First-principles data

Compound & Space group & System & Functional & Calculated band gap E$_g$ [eV] & experimental value \\
\hline
karrooite (MgTi2O5) & Cmcm & - & DFT (LDA) & 2.74 & band gap 3.4 eV (pseudobrookite) \\
KCO$_2$H & Cmcm, no. 63 & - & DFT-PBEsol & 4.17 & - \\
Mg$_2$Zn$_2$SSe$_3$ & R3m, no. 160 & lattice fixed to that of Cd$_2$Zn$_2$SSe$_3$ & DFT-r2SCAN & 2.01 & - \\
CuGaSTe & R3m, no. 160 & - & HSE12 & 0.85 & - \\
Au$_3$Ni$_4$In$_2$ & C2/m, no. 12 & -1% isotropic strain within the (001) plane & vdW-DF3-opt1 & 0.00 & - \\
MgTiAg$_4$ & Cmmm, no. 65 & ε_[100] = +1.5%, uniaxial & DFT (LDA) & 0.00 & - \\
C$_3$H$_{20}$Cl$_2$N$_2$O$_5$Pt & P$\bar{1}$, no. 2 & under 1.5 GPa & DD-r2SCANH & 5.59 & - \\
SnTaVS$_6$ & P$\bar{3}$1c, no. 163 & - & DFT (LDA) & 0.00 & - \\
Co$_3$Si & Pm$\bar{3}$m, no. 221 & - & DFT-HSE06 & 0.00 & Co3Si (phase not stated): band gap 0 eV (metallic, no gap) \\
CH3F2NOS & P-1 & - & HSE06+D3 & 6.97 & - \\
FeNi$_3$S$_4$ & P$\bar{4}$3m, no. 215 & (001) in-plane biaxial strain of +3%, no out-of-plane cell relaxation & DFT-PBEsol & 0.00 & - \\
Sn$_3$Si$_2$GeN$_8$ & Cm, no. 8 & - & evGW0@PBEsol & 2.14 & - \\
CsHgSbCl6 & P312 & - & AM05 & 2.36 & - \\
AgNaIn$_2$Se$_4$ & I$\bar{4}$2m, no. 121 & - & SCAN & 0.76 & - \\
Be2ZnCd2SSe4 & P1 & Cm order with 42% unlike pairs & PBEsol0 & 3.09 & - \\
Pb$_3$SnS$_4$ & Pmm2, no. 25 & ε_[010] = -2.4%, uniaxial & DFT (LDA) & 0.00 & - \\
M-carbon (C) & C2/m, no. 12 & - & evGW0@r2SCAN & 4.93 & C (phase not stated): band gap 5.5 eV (indirect) \\
Na$_2$AlBO$_4$ & I$\bar{4}$, no. 82 & - & DFT-PBEsol & 4.58 & - \\
ordered SnS$_{0.25}$Se$_{0.25}$Te$_{0.5}$ & Cmmm & on the lattice of Ge4SSeTe2 & DFT-HSE06 & 0.00 & - \\
Hf$_2$ZrTiO$_8$ & I$\bar{4}$2m, no. 121 & - & DFT-HSE06 & 5.01 & - \\
Sn$_2$ZrPbO$_6$ & P4mm, no. 99 & under 2.5 GPa & HSE12 & 3.03 & - \\
Nb$_4$WSe$_{10}$ & R3m, no. 160 & - & DFT-r2SCAN & 0.00 & - \\
ordered AlAs$_{0.75}$Sb$_{0.25}$ & R3m, no. 160 & uniaxially strained by +2% along [0001], zero transverse strain & DFT-HSE06 & 1.22 & - \\
Ti$_2$CrCN$_2$ & Fmm2, no. 42 & - & DFT-HSE06 & 0.00 & - \\